Calculations on a (11$\bar{2}$0)-oriented surface of Ga$_{2}$AlBAs$_{4}$ in P3m1, No. 156 (9.6 Å thick layer) with PBE+D3(BJ) yield an electron affinity of 4.11 eV.
Calculations on a (11$\bar{2}$0)-oriented surface of Al$_{2}$PAs in R3m, No. 160 (9.9 Å thick layer) with LDA yield an electron affinity of 4.87 eV.
With HSE06@PBE, we obtain for a (001)-oriented surface of scheelite-type YAsO$_{4}$ in I4$_{1}$/a, No. 88 (11.1 Å thick layer) an electron affinity of 2.87 eV.
With PBE, we obtain for the (110) surface of GeSiO4 in C2221 (5.0 Å film) an electron affinity of 4.10 eV.